First-principles data

Ru(C2H5)Cl(CO)3 adsorbed on Ru(0001) was studied in optB88-vdW//rev-vdW-DF2 (remark: the same calculation in rev-vdW-DF2 missed its lab check; a ligand is bound by another atom than usual), where its ΔE$_{f}$ (vs. Ru(s), CH$_{4}$(g), H$_{2}$O(g), HCl(g), H$_{2}$(g)) equals 3.20 eV.
a-InGaZnO$_{4}$ with interstitial Cl (at a site where it rests at charge -1 as a chloride ion, with Cl bonded to Zn at 2.48 Å, Zn at 2.55 Å, Zn at 2.57 Å, Fermi level at the conduction band minimum, against ½Cl2) was studied in HISS (remark: a learned potential made the glass; not checked against measurements; one site in one model), where its energy required to form the defect in charge state -1 equals -0.88 eV.
atomic H on CH$_{3}$-precovered Mo(110) (5.3 CH$_{3}$/nm²) (1.12 nm² cell) was studied in r2SCAN+rVV10//rev-vdW-DF2 (remark: the same calculation in rev-vdW-DF2 missed its lab check on clean surfaces), where its formation energy relative to H$_{2}$(g) equals -0.74 eV and its adsorption energy relative to that on the clean surface (positive = destabilized) equals 0.07 eV.
CH$_{2}$N* on Ir(111) was studied in r2SCAN+rVV10//rev-vdW-DF2 (remark: the same calculation in rev-vdW-DF2 missed its lab check), where its formation energy taking CH$_{4}$(g), NH$_{3}$(g) and H$_{2}$(g) as reference states equals 1.06 eV.
AlCl2 adsorbed on the Rh(211) surface was studied in RPBE//rev-vdW-DF2 (remark: the same calculation in rev-vdW-DF2 missed its lab check; some starts fell apart, so it may be short-lived), where its reaction energy of formation from solid aluminum, gaseous HCl and gaseous H$_{2}$ equals -3.78 eV.